alpha-cristobalite GeO2 (P41212); HSE06 hybrid DFT; computed Eg: 5.45 eV [experimental value: GeO2 (rutile, P42/mnm): band gap = 4.68 eV]
hexagonal Laves phase MgIr2, (10-12) facet; r2SCAN meta-GGA; E_surf: 1.93 J/m²
nickel iridium phosphide (NiIrP) (F-43m), (111) facet, slab: large; r2SCAN meta-GGA; DFT-r2SCAN H2O adsorption energy: -0.46 eV
Ni6CdZnB4 (C2/m); r2SCAN meta-GGA; average volume per atom: 9.7 Å³ per atom
strontium tin phosphide (Sr5Sn2P6) (Pbam); r2SCAN meta-GGA; modulus of rigidity (G): 28 GPa; Young's modulus (Y): 71 GPa
Pt10As3Te17 (P-1); r2SCAN meta-GGA; ΔHf: -0.41 eV per atom
scandium hafnium indium nitride (ScHf2In2N2) (P-3m1), NSP calculation; r2SCAN meta-GGA; ρ: 9.46 g/cm3; E_coh per atom: 5.73 eV per atom; total density of states (TDOS) at EF: 0.28 per eV per atom
nickel titanium molybdenum sulfide (NiTi2Mo7S18) (Cm); r2SCAN meta-GGA; highest magnetic moment on any atom: 0.74 μB; magnetization: 0.00 T; absolute spin polarisation at the Fermi level: 0.00 %; ferromagnetic stabilization energy relative to the lowest competing magnetic order: -10 meV per magnetic atom
Y3IrPd3 intermetallic (R-3); r2SCAN meta-GGA; net magnetization: 0.00 μ_B/atom
TiV2MoO10 (P4/n); r2SCAN+rVV10; average volume per atom: 12.4 Å³ per atom
copper chromium oxide (CuCrO4) (P21); r2SCAN+U+rVV10; ΔHf: -1.31 eV per atom
palladium sulfide (PdS2) (P21/c); r2SCAN+rVV10; ρ: 4.94 g/cm3; E_hull (compound itself excluded from the hull): -28 meV atom⁻¹; E_coh per atom: 3.87 eV per atom [experimental value: PdS2 (Pbca): density = 4.75 g/cm³]
Ag2 As1 Nb3 S6 (Amm2), (100) facet; r2SCAN meta-GGA; E_surf: 0.35 J/m²
S1 Si1 Ti1 (P4/nmm), (001) facet, sites: 1; RPA, on RPBE's structures; hydrogen adsorption energy in the random phase approximation: 0.47 eV
Ge1 Ni5 Te2 (I4/mmm); r2SCAN meta-GGA; net magnetization: 0.00 μ_B/atom
palladium boride (Pd3B) (Cmcm), (131) facet; r2SCAN meta-GGA; E_surf: 1.13 J/m²